Formula	Case	Method	Remark	Result
tetragonal (P42/nmc) Hf0.5Zr0.5O2 with Dy on 12.5% of the cation sites and compensating vacancies on 3.12% of the O sites	stress-free, one quasi-random Hf14Zr14Dy4O62 cell	r2SCAN	the same calculation in r2SCAN+rVV10 missed its lab check; the tetragonal cell is distorted, and is tetragonal only on average; nearer to cubic than to tetragonal	one third of the trace of the static dielectric tensor at fixed strain 34.1; minimum principal static dielectric constant (clamped, constant strain) 25.8; intermediate principal component of the static permittivity tensor (clamped) 33.0; highest principal static relative permittivity at constant strain 43.5
reaction 2 TiAl(s) + H2(g) → TiAl2(s) + TiH2(s)	-	rev-vdW-DF2	not checked against measurements	electronic contribution to the reaction energy -1.23 eV; reaction free energy ΔG(T = 200 °C, p$_i$ = 1 bar for each gas) -0.45 eV; reaction free energy ΔG(T = 300 °C, p$_i$ = 1 bar for each gas) -0.31 eV; reaction free energy ΔG(T = 400 °C, p$_i$ = 1 bar for each gas) -0.16 eV
bare Mo(110) slab	reaction InCp → In* + C5H5* (InCp = (cyclopentadienyl)indium), 1.12 nm² cell, gas at 10 Pa	transition-state theory on r2SCAN+rVV10	this method missed its lab check on sticking probabilities; a higher saddle may lie on the way	log10 of the backward rate constant (s⁻¹) at 250 °C 0.0; base-10 logarithm of the reactive sticking coefficient, 250 °C 0.0
H-passivated Si(110) with a single H bonded to every outermost Si atom	reaction Si-H* + AsH3 → Si-AsH2* + H2, 1.25 nm² cell, gas at 10 Pa	transition-state theory on rev-vdW-DF2//r2SCAN+rVV10	not checked against measurements	decadic logarithm of the rate constant for release of the gaseous product from the surface in s⁻¹ at 250 °C 12.0
gas-phase dissociation SnMe2(OH) → SnMe2 + OH	-	CCSD(T)//ωB97X-D3(BJ)	not checked against measurements	bond dissociation energy (BDE) at 0 K 2.83 eV
decomposition of surface-bound CH$_3$N(CH$_2$)NH$_2$ to surface-bound CH$_3$N(CH)NH$_2$ and hydrogen adatom on Ru(0001)	-	r2SCAN+rVV10//rev-vdW-DF2	not checked against measurements	reaction energy for separately adsorbed reactants and products -0.19 eV
*CH$_2$N → *HCN + *H on C54-TiSi$_2$(111) (Si-terminated)	-	optB88-vdW//rev-vdW-DF2	not checked against measurements	reaction energy for separately adsorbed reactants and products 0.05 eV
hydroxylated bixbyite Y$_2$O$_3$(111) [3.1 bridging OH nm⁻², 3.1 OH nm⁻² → Cl]	1.94 nm² cell	r2SCAN+rVV10	from a provisional projection	initial-state average ICOHP of the back bonds to O left unbroken, for surface Y that gains 1 added Cl neighbours -3.65 eV; final-state average ICOHP of the unbroken back bonds to O of surface Y atoms having 1 added Cl neighbors -3.70 eV